At the r2SCAN level, CaAu2Zn3 [P6/mmm, no. 191] shows a magnitude of e²qQ/h at the Au site of 136 MHz and a highest pure quadrupole resonance frequency of gold of 67.9 MHz.
At the HSE06 level, a silicon-on-oxygen antisite defect (Si(O)) in a-Si36.36N18.18O45.45 (arithmetic mean over sites) (remark: this method failed its lab check in oxides; a learned potential made the glass; HSE06 spreads holes too much in silica) shows an effective Hubbard correlation energy U of the defect in the +1 charge state of 0.42 eV, an effective Hubbard correlation energy U of the defect in the 0 charge state of 1.97 eV and an effective Hubbard correlation energy U of the defect in the -1 charge state of 1.02 eV.
At the r²SCAN with HSE06 band edges level, beryllium-site manganese (Mn(Be)) in wurtzite beryllium selenide (in the growth environment that most promotes this defect) (remark: further charges may be stable) shows a defect formation energy of the +2 charge state for EF at the valence band edge of 1.58 eV, a defect formation energy of the +1 charge state for EF at the valence band edge of 0.81 eV and a defect formation energy of the 0 charge state for EF at the valence band edge of 0.64 eV.
According to r²SCAN+SOC, 6-manganese tetraphosphide (remark: The undoped crystal's own electrons and holes change the coefficient by 10 μV/K or more up to 10¹⁸ per cm³ at 600 K and up to 10¹⁹ at 900 K, and the second set's often at heavier doping and lower temperature too. Those values hang on the gap, and on giving electrons and holes the same relaxation time. r2SCAN usually makes a gap too narrow) has an undoped σ/τ along the least conducting axis at 300 K of 2e-06 ×10¹⁸ per Ω m s and an undoped σ/τ along the least conducting axis at 600 K of 0.0039 ×10¹⁸ per Ω m s.
At the r2SCAN level, HfCu2Au2 [R-3m, no. 166] shows an electric field gradient Vzz at Au of 4.56 ×10²¹ V/m², an Au-site field-gradient asymmetry parameter of 0.00, a magnitude of e²qQ/h at the Au site of 60.3 MHz and a highest pure quadrupole resonance frequency of gold of 30.2 MHz.
According to HSE06, Ni on Si's site in amorphous Si2N2O (mean over sites) (remark: this method missed its lab check in oxides; a learned potential made the glass) has a vertical transition level (-1 → 0) relative to the valence band maximum of 0.49 eV and an EC − Et, vertical transition -1 → 0 of 4.30 eV.
At the r²SCAN+SOC level, CrMn2As4 [C2/m, no. 12] shows a local orbital moment on Cr with [0.51 0 1] as the spin quantisation axis of -0.014 μ_B, a local orbital moment on Mn with [0.51 0 1] as the spin quantisation axis of 0.018 μ_B, a m_orb(Cr) for M ∥ b of -0.015 μ_B and a m_orb(Mn) for M ∥ b of 0.019 μ_B.
According to r2SCAN, Sr3Ir7Zn2 [R-3m, no. 166] has a universal anisotropy factor AU of 0.41.
At the r2SCAN level, NbMnPt2 [P4/mmm, no. 123] shows an electric field gradient Vzz at Nb of 0.43 ×10²¹ V/m², a magnitude of e²qQ/h at the Nb site of 3.34 MHz and a highest pure quadrupole resonance frequency of niobium of 0.556 MHz.
According to HSE06, an antimony monovacancy (V(Sb)) in AlSnSbO6 [P-31c, no. 163] has an E(2+/+) - E_VBM of 1.15 eV.
At the r²SCAN with HSE06 band edges level, a calcium monovacancy (V(Ca)) in Ca4(CN2)N2 [Pnma, no. 62] (Wyckoff position 4c at (0.38, 0.25, 0.88)) shows an E(2+/+) - E_VBM of 0.80 eV and an E_CBM - E(2+/+) of 1.99 eV.
At the r2SCAN level, monoclinic gallium(III) sulfide [Cc, no. 9] shows a polaron mass for holes of 1.7 mₑ.
At the r2SCAN level, Zr3NiPt2Ga2Al [Amm2, no. 38] shows an electric field gradient Vzz at Pt of 31.1 ×10²¹ V/m² and a Pt-site field-gradient asymmetry parameter of 0.24.
At the HSE06+SOC level, p-type transport in Cu2MgSiSeS3 [Cm, no. 8] shows a Seebeck coefficient (1e+18 cm⁻³ doping, 300 K) of 553 uV/K, a Seebeck coefficient (1e+19 cm⁻³ doping, 300 K) of 359 uV/K, a Seebeck coefficient (1e+20 cm⁻³ doping, 300 K) of 198 uV/K and a Seebeck coefficient (1e+21 cm⁻³ doping, 300 K) of 103 uV/K.
According to r²SCAN with HSE06 band edges, zinc-site cobalt (Co(Zn)) in Sr2ZnPdO5 [Cmc21, no. 36] (host decomposition products as atomic reservoirs) (remark: further charges may be stable) has a formation energy (EF = Eg/2) of 0.19 eV.
According to r²SCAN+rVV10, P-43m Cu3NbS4(110) on Fd-3m La2Hf2O7(110) has an ideal work of separation (W_sep) of 0.51 J m-2 and an interface dipole potential step ΔV of 3.10 eV.
At the r²SCAN+rVV10 level, C19H13N3 [P-1, no. 2] shows an average partial charge on carbon by Bader partitioning of 0.04 e and an average partial charge on hydrogen by Bader partitioning of 0.05 e.
According to r²SCAN with HSE06 band edges, Ca on Hf's site in Ca2HfO4 [Pbam] (remark: further charges may be stable) has an E(−/2−) - E_VBM of 1.65 eV and an E_CBM - E(−/2−) of 3.82 eV.
According to r²SCAN+SOC, FeRu4Ga3 [I4/mmm] has a local orbital moment on Fe with [0 1 −0.32] as the spin quantisation axis of 0.056 μ_B, a local orbital moment on Ru with [0 1 −0.32] as the spin quantisation axis of -0.007 μ_B, a local orbital moment on Fe with [0 1 0.38] as the spin quantisation axis of 0.057 μ_B and a local orbital moment on Ru with [0 1 0.38] as the spin quantisation axis of -0.008 μ_B.
According to r2SCAN, Sr2(CN2)F2 [P-3m1] (at 300 K) has a median mean free path of heat-carrying phonons of 31 nm and a thermal-conductivity-weighted median phonon lifetime of 9.9 ps.
At the r2SCAN level, Mg6IrIn2 [Immm, no. 71] shows an electric field gradient Vzz at Ir of -6.67 ×10²¹ V/m², an Ir-site field-gradient asymmetry parameter of 0.06, a magnitude of e²qQ/h at the Ir site of 132 MHz and a highest pure quadrupole resonance frequency of iridium of 65.8 MHz.
At the r²SCAN+SOC level, MoFeAl2 [P4/mmm] shows a magneto-crystalline anisotropy energy density K_MCA of 0.41 MJ/m³ and a magnetocrystalline anisotropy (MCA) of 0.14 meV per magnetic atom.
According to r²SCAN+SOC, bismuth monotelluride [P-3m1, no. 164] (remark: The undoped crystal's own electrons and holes change the coefficient by 10 μV/K or more up to 10²⁰ per cm³ at 300 K, up to 10²⁰ at 600 K and up to 10²⁰ at 900 K, and the second set's often at heavier doping and lower temperature too. Those values, of which some even have their sign reversed, hang on the overlap, and on giving electrons and holes the same relaxation time. r2SCAN can close a real gap. HSE06 gives these bands no gap) has an intrinsic Seebeck coefficient at 300 K with DOS scattering of 28 uV/K, an intrinsic Seebeck coefficient at 600 K with DOS scattering of -11 uV/K and an intrinsic Seebeck coefficient at 900 K with DOS scattering of -32 uV/K.
At the r²SCAN+SOC level, Nb4FeRu5 [C2/m, no. 12] shows a magneto-crystalline anisotropy energy density K_MCA of 0.21 MJ/m³ and a magnetocrystalline anisotropy (MCA) of 0.20 meV per magnetic atom.
At the r2SCAN level, the 193Ir Mössbauer effect in Ni2IrCu [Cmmm, no. 65] shows an Ir quadrupole splitting of 0.39 mm/s, an electric field gradient Vzz at Ir of 2.42 ×10²¹ V/m² and an Ir-site field-gradient asymmetry parameter of 0.51.
According to r²SCAN+SOC, electrons in ZrBr [R-3m] (remark: The undoped crystal's own electrons and holes change the coefficient by 10 μV/K or more up to 10²¹ per cm³ at 300 K, up to 10²¹ at 600 K and up to 10²¹ at 900 K, and the second set's often at heavier doping and lower temperature too. Those values, of which some even have their sign reversed, hang on the gap, and on giving electrons and holes the same relaxation time. r2SCAN usually makes a gap too narrow. HSE06 gives these bands a gap of 0.13 eV) has a Seebeck coefficient (1e+18 cm⁻³ doping, 300 K) of 9 uV/K and a Seebeck coefficient (1e+19 cm⁻³ doping, 300 K) of 3 uV/K.
At the r²SCAN+SOC level, Ba3RhO5 [P4/mbm] shows an orbital moment per Rh atom (M ∥ c) of 0.093 μ_B and an orbital moment μL of Rh for spins parallel to the a axis of 0.049 μ_B.
At the r2SCAN level, Ti3IrO [Cmcm] shows an electric field gradient Vzz at Ir of 23.1 ×10²¹ V/m², an Ir-site field-gradient asymmetry parameter of 0.67, a magnitude of e²qQ/h at the Ir site of 455 MHz and a highest pure quadrupole resonance frequency of iridium of 244 MHz.
According to r²SCAN+SOC, Co5Pd [Cmmm, no. 65] has a m_orb(Pd) for M ∥ b of 0.018 μ_B and an orbital moment μL of Pd for spins parallel to the a axis of 0.025 μ_B.
According to r2SCAN, an a-Ti0.7Si0.3O1.45N0.36/Si gate stack (remark: a learned potential made the glass; this method failed its lab check) has an insulator density of 2.991 g/cm³ and a high-frequency dielectric constant of the insulator of 4.228.
According to HSE06, a lutetium monovacancy (V(Lu)) in tetragonal scheelite lutetium niobate (remark: further charges may be stable) has an E(3+/2+) - E_VBM of 0.39 eV and an E(2+/+) - E_VBM of 1.11 eV.
According to r²SCAN+SOC, p-type transport in anorthite (CAS2) [P-1, no. 2] (remark: The holes are so heavy that they may hop rather than move in bands, which the calculation assumes) has a maximum power factor per unit relaxation time (PF/τ) at 300 K of 5.0 ×10¹⁰ W/(m K² s).